Computed values

Task: estimate the r²SCAN on HSE06 geometries result for a vacancy of Al next to interstitial H in wurtzite AlN [P63mc] (charge +1, spin 3/2, about Cs symmetry, nucleus: Al with 4 N at 1.87 to 1.89 Å, 1.89 Å from the atom with the most spin, mean of 2 alike) (remark: a state with opposed spins is lower; the ground state is unsure; the isotropic part lacks core polarization).
Answer: isotropic ²⁷Al HFCC -9.73 MHz and axial hyperfine coupling constant b of ²⁷Al with A∥ = a + 2b 0.22 MHz

Q: What does PBEsol on HSE06 geometries give for C_Al-V_Al in alpha-Al2O3 [R-3c] (charge +1, spin 3/2, about C1 symmetry, nucleus: Al with 6 O at 1.89 to 1.95 Å, part of the defect, 3.71 Å from the atom with the most spin) (remark: a state with opposed spins is lower; the ground state is unsure; the isotropic part lacks core polarization)?
A: The isotropic ²⁷Al HFCC is -0.23 MHz and the axial hyperfine coupling constant b of ²⁷Al with A∥ = a + 2b is 0.15 MHz.